First-principles data

| Crystal | Symmetry | Case | Theory | Remark | Result |
|---|---|---|---|---|---|
| Rb2Zn3O4 | C2/c, #15 | 300 K | DFT-r2SCAN | - | median mean free path of heat-carrying phonons 24 nm; thermal-conductivity-weighted median phonon group velocity 2.1 km/s; median lifetime of the phonons responsible for heat conduction 11 ps |
| Er2(SeO3)3 | P-1 | - | DFT-r2SCAN | 4f levels left out | computed E_gap 4.5 eV |
| InAl3As4 | P-43m | at 600 K | DFT-r2SCAN | - | frequency below which phonons contribute 50% of κL 55 cm⁻¹; frequency below which phonons contribute 90% of κL 123 cm⁻¹ |
| Sr5Al2F16 | Ccce, #68 | - | DFT-r2SCAN | has imaginary modes | lowest phonon frequency ω_min (imaginary shown as negative) -18 cm⁻¹; maximum phonon wavenumber 685 cm⁻¹; frequency of the uppermost LO branch as q → 0 685 cm⁻¹ |
| Na3ErCl6 | P2_1/c, #14 | - | r²SCAN+rVV10 | - | 1D u_rms(Na) at 0 K 0.081 Å; 1D u_rms(Er) at 0 K 0.039 Å; 1D u_rms(Cl) at 0 K 0.066 Å |
| CaLa2VO6 | P2_1/c, #14 | - | r²SCAN+U | without LO-TO splitting | maximum zone-center phonon frequency (no LO-TO splitting) 675 cm⁻¹ |
| Ba2ZnHfS5 | Cmc21 | - | HSE06+SOC | - | undoped electrical conductivity over relaxation time along the a axis at 900 K 0.00011 ×10¹⁸ per Ω m s; σb/τ (undoped, 900 K) 1.1e-05 ×10¹⁸ per Ω m s; relaxation-time-normalized electrical conductivity of the undoped crystal parallel to the c axis at 900 K 3.6e-05 ×10¹⁸ per Ω m s |
| melilite-type Sr2ZnGe2O7 | - | 300 K | DFT-r2SCAN | - | phonon thermal conductivity (κph) 1.2 W/(m K); lattice contribution to thermal conductivity in the isotopically pure limit 1.2 W/(m K); κph with boundary scattering for 100 nm grains 1.0 W/(m K); thermal diffusivity due to phonons 0.54 mm²/s; isochoric volumetric heat capacity 2.17 MJ/(m³ K); anharmonic phonon linewidth as a percentage of phonon frequency (weighted by heat capacity) 7.1 |